Simulation summary

DFT-HSE06 run on anatase (titania), point defect Cr_Ti, charge 0, spin 1, about C2v symmetry, nucleus: Ti with 6 O at 1.94 to 1.98 Å, 3.75 Å from the atom with the most spin, mean of 2 alike (remark: hardly checked against measurements for such a metal) finished: isotropic hyperfine parameter a for ⁴⁷Ti = 0.74 MHz, ⁴⁷Ti anisotropic hyperfine coupling b (A∥ = a + 2b) = -0.07 MHz